Simulation summary

1. TaAsF (space group P3m1): rev-vdW-DF2 ΔE_f -1.06 eV/atom